{"compound": "low-density amorphous InGaZnO₄ (4.75 g/cm³)", "system": "O atom (bonded to 2 In and 1 Ga; 3.57 Å from the defect) at an O vacancy (charge 0; the missing O was bonded to 3 In; nearest metals In at 1.8 Å, In at 1.9 Å, In at 2.3 Å, Ga at 3.2 Å and Zn at 3.6 Å)", "method": "LAK on r2SCAN geometries", "remark": "such values missed their lab check; a learned potential made the glass", "¹⁷O quadrupolar coupling constant C_Q [MHz]": 4.75}